DFT results

Mg4 Se5 Zn1 (R3m, No. 160) / r2SCAN+rVV10 / formation energy -1.31 eV/atom
La3Ta2P2N4 (I4/mmm) / r2SCAN / formation energy -1.55 eV/atom
Hg3TeS2 (Cc) / r2SCAN / formation energy -0.19 eV/atom
Na1 Rb1 S1 (P4/nmm, No. 129) / r2SCAN+rVV10 / formation energy -1.30 eV/atom